| Compound | Space group | System | Theory | Remark | Result |
|---|---|---|---|---|---|
| Ni3Si | Pm-3m | N trapped at a vacancy of Si, N next to 1 Si and 4 Ni, including the vacancy's formation, N taken from N2 gas, removed Si referred to the pure element | r²SCAN | not checked against measurements | E$_{sol}$ (no ZPE) 4.55 eV; zero-point-corrected energy of solution ΔE$_{sol}$ 4.58 eV |
| amorphous GeS2 | - | reaction S-S + HF → S-F + H-S of one molecule with one S-S bond, at one 2.02 Å bond picked for a low product and as typical, with the attacked S bonded to 1 S and 1 Ge, and the leaving S to 1 S and 1 Ge at an angle of 105° to the bond, with the molecule beside it, before it reacts | r²SCAN+rVV10 | a learned potential made the glass | Bader charge on the attacked S atom -0.26 e; q$_{Bader}$(leaving S) -0.29 e; net Bader charge on the reacting molecule's F -0.79 e; net atomic charge of the transferred H from Bader analysis 0.72 e |
| Σ33 (441)[1-10] symmetric tilt grain boundary in bcc Mo | - | - | r²SCAN | - | minimum Mo-Mo internuclear distance 2.43 angstrom |
| Co(CO)3(NO) adsorbed on bare anatase TiO2(101) | - | coverage 0.86 per nm², intact | ωB97M-V//r²SCAN+rVV10 | not checked against measurements | adsorption energy (negative if bound) -0.74 eV |